Computed values

We ran DFT-r2SCAN on MgZnSn2As4 in Pc (on the lattice of MgZnGe2As4) and found that its min. optical phonon freq. at Γ (imag. as negative) is 32.97 cm⁻¹.